First-principles data

Compound  Space group  Functional  Result
HfIr₃Mg₂  Cmmm  r2SCAN  stiffness coefficient c11 323 GPa; stiffness coefficient c12 96.5 GPa; stiffness coefficient c13 124 GPa; stiffness coefficient c22 321 GPa; stiffness coefficient c23 126 GPa; stiffness coefficient c33 288 GPa
Al₄CoY  Pmma  r2SCAN  stiffness coefficient c44 96.5 GPa; stiffness coefficient c55 70.6 GPa; stiffness coefficient c66 96.5 GPa
Mg₁₄SbSi  P6̄m2  r2SCAN  stiffness coefficient c11 76.0 GPa; stiffness coefficient c12 35.6 GPa; stiffness coefficient c13 22.7 GPa; stiffness coefficient c33 85.3 GPa; stiffness coefficient c44 14.7 GPa
MgP₂  Cmce  r2SCAN  stiffness coefficient c11 147 GPa; stiffness coefficient c12 33.2 GPa; stiffness coefficient c13 42.3 GPa; stiffness coefficient c22 110 GPa; stiffness coefficient c23 37.4 GPa; stiffness coefficient c33 133 GPa
Eu3Sb5O12  I-43m  r2SCAN  stiffness coefficient c11 130 GPa; stiffness coefficient c12 32.1 GPa; stiffness coefficient c44 39.0 GPa
AuPdTa  Imm2  r2SCAN  stiffness coefficient c44 130 GPa; stiffness coefficient c55 64.4 GPa; stiffness coefficient c66 122 GPa
CN₂OSc₄  I4/mmm  r2SCAN  stiffness coefficient c11 397 GPa; stiffness coefficient c12 97.9 GPa; stiffness coefficient c13 98.8 GPa; stiffness coefficient c33 370 GPa; stiffness coefficient c44 162 GPa; stiffness coefficient c66 168 GPa
GeLa₂Zn  P2₁/m  r2SCAN  stiffness coefficient c46 8.9 GPa
alpha-zinc orthovanadate  -  r2SCAN  stiffness coefficient c44 60.1 GPa; stiffness coefficient c55 67.3 GPa; stiffness coefficient c66 37.9 GPa
N₁₀Si₇Sr  Pc  r2SCAN  stiffness coefficient c11 306 GPa; stiffness coefficient c12 130 GPa; stiffness coefficient c13 82.4 GPa; stiffness coefficient c22 297 GPa; stiffness coefficient c23 67.6 GPa; stiffness coefficient c33 335 GPa
C₁₆H₂₄Cl₂N₂O₄  P1̄  r2SCAN+rVV10  stiffness coefficient c44 16.2 GPa; stiffness coefficient c55 10.0 GPa; stiffness coefficient c66 14.3 GPa; stiffness coefficient c14 0.8 GPa; stiffness coefficient c15 2.5 GPa; stiffness coefficient c16 2.0 GPa
CFN₂Y  P2₁/m  r2SCAN  stiffness coefficient c44 51.5 GPa; stiffness coefficient c55 49.1 GPa; stiffness coefficient c66 46.0 GPa; stiffness coefficient c15 -55.1 GPa; stiffness coefficient c25 -9.1 GPa; stiffness coefficient c35 -39.4 GPa
SrMn3P2  C2/m  r2SCAN  stiffness coefficient c46 6.9 GPa
Au₂CaGaGe  P4/nmm  r2SCAN  stiffness coefficient c11 121 GPa; stiffness coefficient c12 52.9 GPa; stiffness coefficient c13 79.5 GPa; stiffness coefficient c33 127 GPa; stiffness coefficient c44 26.1 GPa; stiffness coefficient c66 17.8 GPa
C4H8AgNO4S2  P21/c  r2SCAN+rVV10  stiffness coefficient c44 3.8 GPa; stiffness coefficient c55 9.6 GPa; stiffness coefficient c66 8.1 GPa; stiffness coefficient c15 -1.9 GPa; stiffness coefficient c25 0.1 GPa; stiffness coefficient c35 -0.7 GPa
Hf₂N₂O  P1  r2SCAN  stiffness coefficient c11 386 GPa; stiffness coefficient c12 148 GPa; stiffness coefficient c13 148 GPa; stiffness coefficient c22 372 GPa; stiffness coefficient c23 152 GPa; stiffness coefficient c33 373 GPa